Computed values

Na<sub>3</sub>Ag<sub>2</sub>AuCl<sub>6</sub> (C2/m) | BEEF-vdW | E<sub>form</sub> -1.23 eV/atom